- N4WY2 [Fd-3m, #227], spin-unpolarized: r2SCAN meta-GGA calculated lowest direct bandgap 1.51 eV
- ordered GaSe0.75S0.25 [P3m1, #156]: r2SCAN+rVV10 calculated lowest direct bandgap 1.53 eV
- NaNdO2 [I4_1/amd, #141]: r2SCAN+rVV10 (remark: 4f levels left out) calculated lowest direct bandgap 4.15 eV
- B4F28Li4Si3 [R3, #146]: HSE06 hybrid DFT calculated lowest direct bandgap 9.60 eV
- Lu2O4Sn [I4/m, #87]: r2SCAN+rVV10 calculated lowest direct bandgap 1.92 eV
- Ag2IrWO6 [P21/m]: r2SCAN meta-GGA calculated lowest direct bandgap 0.20 eV
- Li2N5Ti2V [C2, #5]: r2SCAN meta-GGA calculated lowest direct bandgap 1.35 eV
- lithium perchlorate [Pnma, #62]: HSE06 hybrid DFT calculated lowest direct bandgap 8.39 eV
- Bi11Fe12K4NaO38 [F-43m, #216]: HSE06+D3 calculated lowest direct bandgap 2.69 eV, mass per unit volume 6.62 g/cm^3, energy relative to competing phases 105 meV/atom
- beta-germanium(IV) nitride [P6_3/m, #176]: HSE06 hybrid DFT calculated lowest direct bandgap 3.70 eV
- HfO7RuTa [P2/c, #13]: r2SCAN+rVV10 calculated lowest direct bandgap 0.45 eV
- high-temperature clinoenstatite (magnesium metasilicate) [C2/c, #15]: HSE06 hybrid DFT calculated lowest direct bandgap 6.74 eV; vs measured: MgSiO3 (enstatite, Pbca): band gap 8.8 eV (300 K, normal-incidence specular reflectance)
- BiSnTe3 [P-31m, #162]: r2SCAN+rVV10 calculated lowest direct bandgap 0.27 eV
- HfMnSc2Se6 [Fdd2, #43]: r2SCAN+rVV10 calculated lowest direct bandgap 0.70 eV
- Lu2RuO5 [C2/m]: HSE06 hybrid DFT calculated lowest direct bandgap 1.99 eV, mass per unit volume 8.77 g/cm^3
- AgAsAuIn3Te4 [C2, #5]: HSE06 hybrid DFT calculated lowest direct bandgap 0.95 eV
- chlorine cyanide [Pmmn, #59]: HSE06 hybrid DFT calculated lowest direct bandgap 7.33 eV
- CrF7V [C222_1, #20]: r2SCAN+U+rVV10 calculated lowest direct bandgap 2.17 eV
- Cd3IrO6 [R-3, #148]: HSE06 hybrid DFT calculated lowest direct bandgap 1.72 eV, mass per unit volume 7.76 g/cm^3, energy relative to competing phases 29 meV/atom
- Mg3MoN4 [P6_3mc, #186]: HSE06 hybrid DFT calculated lowest direct bandgap 4.38 eV
- Ge5SiSn [C2, #5]: r2SCAN meta-GGA calculated lowest direct bandgap 0.56 eV
- Gd2O5Zr [Cmcm, #63]: HSE06 hybrid DFT calculated lowest direct bandgap 5.59 eV
- Co2GaO5Y [P6_3/mmc, #194]: HSE06 hybrid DFT calculated lowest direct bandgap 3.03 eV
- Al10Ge2O19 [Cmc21]: HSE06 hybrid DFT calculated lowest direct bandgap 4.21 eV